We ran SevenNet-0 (machine-learned potential) on InGa₂YN₄ (#111) and found that its lowest zone-center optical phonon frequency (negative if imaginary) is 120.6 cm⁻¹.